Computed values

Compound; Space group; Case; Functional; Remark; Result
Co3Ag2PdSb6; R-3; -; HSE06; -; average volume per atom 19 Å3/atom
RbFeS2O8; P-3; Cl substituting for O (4-fold site), 1 in 24; PBEsol+DMFT; not the ground state; "maximum long-time d-shell magnetic moment in the paramagnetic phase 4.756 μB; largest equal-time local magnetic moment of any d shell 4.779 μB"
MgZn3SSe3(11-20) surface; P3m1; 9.9 Å film; r²SCAN; -; surface formation energy 0.4 J/m2
FeNi5; Cmmm; (010) surface, 5.2 Å film; HSE06; doubtful; "DOS near E_F (about ±0.2 eV) 0.279 states/eV per atom; spin polarisation near the Fermi level -25.38 %"
SnTe; Pnma; Al substituting for Sn, 1 in 16; rVV10; -; DOS near E_F (about ±0.4 eV) 0.155 states/eV per atom
ZrSc2Sn; P4/mmm; -; PBEsol; -; "transverse acoustic velocity v_T in polycrystalline form 2.621 km/s; elastic Debye temperature θ_D 312.8 K"
Ni3PtAg5; Imm2; -; SevenNet-l3i5 (machine-learned potential); -; "transverse acoustic velocity v_T in polycrystalline form 1.740 km/s; elastic Debye temperature θ_D 234.4 K"
La3SnO3; C2/m; In_{Sn}, 1 in 4; r²SCAN; doubtful; energy of substitution 0.5 eV
Ca5Zn2Al; Fmmm; -; r²SCAN; -; DOS near E_F (about ±0.4 eV) 0.745 states/eV per atom
La2Ni9Si; Cmmm; neutral Ni vacancy (site 2 of 4), 36-atom cell; r²SCAN+rVV10; -; DOS near E_F (about ±0.4 eV) 0.849 states/eV per atom
Ga3PAs2(010) surface; Cc; 5.9 Å film; MACE-MPA-0 (machine-learned potential); -; surface formation energy 0.7 J/m2
Ag2In; P-62m; Cd_{In} (site 1 of 2), 1 in 9; GAM; doubtful: it includes the strain energy of another functional's geometry; energy of substitution -0.2 eV
Mn3Co4Al; I4/mmm; Co_{Al}^{0}, 32-atom cell, from the pure elements; PBEsol; -; defect formation enthalpy ΔH_f 1.9 eV
CaY2Se4; Imma; Cl_{Se} (4-fold site), 1 in 32; HSE06; -; calculated ε(lowest unoccupied) − ε(highest occupied) 0.000 eV
AgCdInSe3; Cm; Na_{Cd}, 1 in 6; PBEsol; -; energy of substitution -0.1 eV
CaBi2O6; P-31m; neutral Bi vacancy, 27-atom cell, from the pure elements; HSE06; doubtful: it includes the strain energy of another functional's geometry; defect formation enthalpy ΔH_f 8.1 eV
NiCuAl3; R3m; -; mBEEF; doubtful: it includes the strain energy of another functional's geometry; formation energy -0.3 eV per atom
CoGe2; C2/m; (100) surface, 14.4 Å film; r²SCAN; -; "average distance from each atom to its closest neighbor 2.391 Å; film thickness measured between the outermost atomic centers 12.64 Å; shortest nearest-neighbor distance 2.337 Å"
ZnN6; C2; Ge_{N} (site 6 of 8), 1 in 48; r²SCAN; -; "net magnetic moment of the simulation cell (spin only) 1 μB; maximum local spin moment 0.221 μB"
lanthanum metaborate; C2/c; Se_{O} (site 1 of 3), 1 in 36; HSE06; -; "calculated largest energy gap near the Fermi level 5.543 eV; calculated ε(lowest unoccupied) − ε(highest occupied) 5.543 eV"
ZrSn2S2Se4; P3m1; Bi_{Sn} (next to 3 S and 3 Se), 1 in 8; LDA; doubtful: it includes the strain energy of another functional's geometry; energy of substitution 1.1 eV
ordered Al0.75Ga0.25O; C2; -; r²SCAN0; doubtful: it includes the strain energy of another functional's geometry; mixing energy relative to GaO and AlO in the Immm structure -31.52 meV/atom
La2Ni2Zn; Immm; (100) surface, 4.3 Å film; PBEsol; -; DOS near E_F (about ±0.2 eV) 1.228 states/eV per atom
TiTaNi2Si2(010) surface; Amm2; 5.9 Å film; LDA; -; work function 4.8 eV
Nb20LiGa15; Amm2; -; r²SCAN; -; DOS near E_F (about ±0.4 eV) 0.490 states/eV per atom
Ta5WMo6; Immm; V_{Mo}^{0} (next to 7 Ta and 1 W), 24-atom cell; HSE06; -; DOS near E_F (about ±0.4 eV) 0.624 states/eV per atom
Li2CaZrAs4; P4mm; As_{Li}^{0}, 32-atom cell, from the pure elements; r²SCAN; -; defect formation enthalpy ΔH_f 1.6 eV
CsKSeF6; P312; Li_{i}^{0}, 27-atom cell, from the pure elements; PBEsol; -; defect formation enthalpy ΔH_f 0.8 eV
A15 Nb3Ir; -; Li_{Ir}, 1 in 8; r²SCAN; -; "a 5.150 Å; ⟨d_NN⟩ (dopant site, 12-fold coordination) 2.897 Å; per-atom volume change ΔV/V_0 0.001 %"
Ti3CAsN; P-3m1; N_{As}^{0}, 48-atom cell; BEEF-vdW; -; DOS near E_F (about ±0.4 eV) 0.420 states/eV per atom
Ti3Te2Se; C2/m; -; r²SCAN+D3(BJ); -; "mean bond length at the Te site for 5-fold coordination 2.803 Å; mean bond length at the Se site for 5-fold coordination 2.620 Å"
BaMg2Si2; I4/mmm; Al substituting for Mg, 1 in 10; HSE06; -; energy of substitution 0.3 eV